DFT results

| formula | space group | system | method | remark | result |
|---|---|---|---|---|---|
| CaCrMoO6 | Cm | - | PBEsol+DMFT | - | maximum long-time d-shell magnetic moment in the paramagnetic phase 1.866 μB; largest instantaneous d-shell magnetic moment 2.280 μB |
| LaCoC | P42/mmc | neutral H interstitial, 24-atom cell | PBEsol+DMFT | - | maximum long-time d-shell magnetic moment in the paramagnetic phase 0.794 μB; largest instantaneous d-shell magnetic moment 1.562 μB |
| LaNiO3 | R-3c | - | PBEsol+DMFT | - | maximum long-time d-shell magnetic moment in the paramagnetic phase 0.576 μB; largest instantaneous d-shell magnetic moment 1.357 μB |
| TaVSi2As2 | P4mm | - | PBEsol+DMFT | - | maximum long-time d-shell magnetic moment in the paramagnetic phase 0.111 μB; largest instantaneous d-shell magnetic moment 1.798 μB; QP mass enhancement 1.099 |
| Ti3TaIn2 | P-3m1 | - | PBEsol+DMFT | - | maximum long-time d-shell magnetic moment in the paramagnetic phase 0.208 μB; largest instantaneous d-shell magnetic moment 1.669 μB; QP mass enhancement 1.193 |
| Bi2O9Si3 | P63/m | Cr incorporated on the Bi sublattice (CrBi), 1 in 4 | PBEsol+DMFT | - | maximum long-time d-shell magnetic moment in the paramagnetic phase 2.950 μB; largest instantaneous d-shell magnetic moment 3.074 μB |
| ScRu2Bi | Fm-3m | (110) surface, 6.8 Å film | PBEsol+DMFT | - | maximum long-time d-shell magnetic moment in the paramagnetic phase 0.153 μB; largest instantaneous d-shell magnetic moment 1.458 μB; QP mass enhancement 1.169 |
| CrMo2N6W2Zr | P312 | - | PBEsol+DMFT | - | maximum long-time d-shell magnetic moment in the paramagnetic phase 0.567 μB; largest instantaneous d-shell magnetic moment 1.917 μB; QP mass enhancement 1.245 |
| YCoAl5 | P4/mmm | Cd substituting for Al (12-fold site), 1 in 20 | PBEsol+DMFT | - | maximum long-time d-shell magnetic moment in the paramagnetic phase 0.060 μB; largest instantaneous d-shell magnetic moment 1.328 μB |
| AuCo4Ti | F-43m | - | PBEsol+DMFT | - | maximum long-time d-shell magnetic moment in the paramagnetic phase 0.669 μB; largest instantaneous d-shell magnetic moment 1.630 μB; QP mass enhancement 2.075 |
| Co3Ni2Pd | P4/mmm | - | PBEsol+DMFT | - | maximum long-time d-shell magnetic moment in the paramagnetic phase 1.389 μB; largest instantaneous d-shell magnetic moment 1.791 μB; QP mass enhancement 3.314 |
| L12 Al3Ti | - | - | PBEsol+DMFT | - | maximum long-time d-shell magnetic moment in the paramagnetic phase 0.157 μB; largest instantaneous d-shell magnetic moment 1.655 μB; QP mass enhancement 1.129 |
| Ni3Ti-type Pt3Ti | - | La incorporated on the Ti sublattice (LaTi) (site 2 of 2), 1 in 8 | PBEsol+DMFT | - | maximum long-time d-shell magnetic moment in the paramagnetic phase 0.069 μB; largest instantaneous d-shell magnetic moment 1.557 μB |
| full-Heusler AlCo2Fe | - | Ru incorporated on the Co sublattice (RuCo), 12.5% Ru | PBEsol+DMFT | - | maximum long-time d-shell magnetic moment in the paramagnetic phase 2.567 μB; largest instantaneous d-shell magnetic moment 2.783 μB |
| MoAlO4 | Cmmm | - | PBEsol+DMFT | - | maximum long-time d-shell magnetic moment in the paramagnetic phase 0.177 μB; largest instantaneous d-shell magnetic moment 1.585 μB; QP mass enhancement 1.164 |
| CrMn2Ni | Fm-3m | - | PBEsol+DMFT | - | maximum long-time d-shell magnetic moment in the paramagnetic phase 1.816 μB; largest instantaneous d-shell magnetic moment 2.647 μB |
| MoInO4 | P21/c | N substituting for O (site 1 of 4), 1 in 32 | PBEsol+DMFT | - | maximum long-time d-shell magnetic moment in the paramagnetic phase 0.827 μB; largest instantaneous d-shell magnetic moment 1.692 μB |
| GaN | - | vanadium incorporated on the Ga sublattice, 1 in 24 | PBEsol+DMFT | - | maximum long-time d-shell magnetic moment in the paramagnetic phase 1.945 μB; largest instantaneous d-shell magnetic moment 2.201 μB |
| Cl6MgRbRh(11-20) surface | P312 | 6.2 Å film | PBEsol+DMFT | - | maximum long-time d-shell magnetic moment in the paramagnetic phase 0.032 μB; largest instantaneous d-shell magnetic moment 1.089 μB |
| MnPt8 | I4/mmm | - | PBEsol+DMFT | - | maximum long-time d-shell magnetic moment in the paramagnetic phase 3.956 μB; largest instantaneous d-shell magnetic moment 4.061 μB |
| C2N5Nb2W5 | P-6m2 | Zr incorporated on the W sublattice (ZrW) (site 1 of 3), 20% Zr | PBEsol+DMFT | - | maximum long-time d-shell magnetic moment in the paramagnetic phase 0.044 μB; largest instantaneous d-shell magnetic moment 1.573 μB |
| RhSrZn | - | (100) film, about 9 Å thick (on the ordered crystal's own axes) | PBEsol+DMFT | - | maximum long-time d-shell magnetic moment in the paramagnetic phase 0.029 μB; largest instantaneous d-shell magnetic moment 0.965 μB; QP mass enhancement 1.038 |
| Al2Co3Pt2Ti3 | C2/m | - | PBEsol+DMFT | - | maximum long-time d-shell magnetic moment in the paramagnetic phase 0.919 μB; largest instantaneous d-shell magnetic moment 1.597 μB; QP mass enhancement 1.954 |
| SrVCoP2 | I-4m2 | (100) surface, 5.7 Å film | PBEsol+DMFT | - | maximum long-time d-shell magnetic moment in the paramagnetic phase 2.205 μB; largest instantaneous d-shell magnetic moment 2.705 μB |
| Al11AuMn | Cm | - | PBEsol+DMFT | - | maximum long-time d-shell magnetic moment in the paramagnetic phase 0.485 μB; largest instantaneous d-shell magnetic moment 1.967 μB |
| MnSb2Sr | P4/nmm | - | PBEsol+DMFT | not the ground state | maximum long-time d-shell magnetic moment in the paramagnetic phase 3.480 μB; largest instantaneous d-shell magnetic moment 3.622 μB |
| CuFe2Pd6 | Fmmm | - | PBEsol+DMFT | - | maximum long-time d-shell magnetic moment in the paramagnetic phase 2.937 μB; largest instantaneous d-shell magnetic moment 3.056 μB |
| CrN5Ti4 | I4/mmm | - | PBEsol+DMFT | not the ground state | maximum long-time d-shell magnetic moment in the paramagnetic phase 2.283 μB; largest instantaneous d-shell magnetic moment 2.712 μB |
| Au4HfMn | P4/mmm | - | PBEsol+DMFT | - | maximum long-time d-shell magnetic moment in the paramagnetic phase 3.837 μB; largest instantaneous d-shell magnetic moment 3.931 μB |
| MoO8SrV2 | C2/m | - | PBEsol+DMFT | - | maximum long-time d-shell magnetic moment in the paramagnetic phase 1.341 μB; largest instantaneous d-shell magnetic moment 1.934 μB |
| NbNi2 | Fd-3m | - | PBEsol+DMFT | - | maximum long-time d-shell magnetic moment in the paramagnetic phase 0.302 μB; largest instantaneous d-shell magnetic moment 1.782 μB |
| Mo2O3 | - | (10-11) film, about 10 Å thick | PBEsol+DMFT | - | maximum long-time d-shell magnetic moment in the paramagnetic phase 0.480 μB; largest instantaneous d-shell magnetic moment 1.712 μB; QP mass enhancement 1.467 |